BaSrZr2O6 [I-42m] / SevenNet-0 (machine-learned potential) / lowest zone-center optical phonon frequency (negative if imaginary): -55.89 cm-1